{"formula": "Al1 As2 S8 Sc1", "sg": "P4̄, No. 81", "xc": "DFT-PBEsol", "calculated band gap [eV]": 1.19}
{"formula": "Ni1 Zn3 Zr4(110) surface", "sg": "P4/mmm, No. 123", "case": "6.9 Å thin film", "xc": "HISS", "calculated band gap [eV]": 0.00}
{"formula": "Au1 Pd2 Rh1 Sc4", "sg": "R3̄m, No. 166", "xc": "DFT-r2SCAN", "calculated band gap [eV]": 0.00}
{"formula": "tetragonal barium molybdate(VI)", "case": "(001) surface, 12.6 Å thin film", "xc": "DFT-HSE06", "calculated band gap [eV]": 5.61, "expt.": "bulk BaMoO4 (scheelite, I41/a): optical gap 4.47 eV (powder, ball-milled 30 min at 850 rpm, crystallite size 27 nm, UV-Vis absorption)"}
{"formula": "Ag1 Mg1 Pt1 Zr1", "sg": "F4̄3m, No. 216", "xc": "DFT-PBEsol", "calculated band gap [eV]": 0.00}
{"formula": "Al2 Cu4 Ti3(112̄0) surface", "sg": "P3̄m1, No. 164", "case": "8.5 Å thin film", "xc": "DFT (LDA)", "calculated band gap [eV]": 0.00}
{"formula": "Al1 Ga1 N2(100) surface", "sg": "Pca2₁, No. 29", "case": "10.9 Å thin film", "xc": "HSE06@PBE", "calculated band gap [eV]": 3.42}
{"formula": "Ru4 Ta5 W1(110) surface", "sg": "P4/mmm, No. 123", "case": "6.8 Å thin film", "xc": "DFT-HSE06", "calculated band gap [eV]": 0.00}